{"formula": "orthorhombic YAlGeO5", "sg": "No. 55", "xc": "r2SCAN+U ΔSCF, scaled to measurement", "estimated energy of the first Ce³⁺ 4f–5d absorption band [eV]": 3.27}